{"compound": "wurtzite cadmium monosulfide", "system": "Ni_{Cd}", "method": "HSE", "r_min(Ni–S), charge state q = 0 [Å]": 2.34, "off-center distance of the Ni dopant, charge state 0 [Å]": 0.09}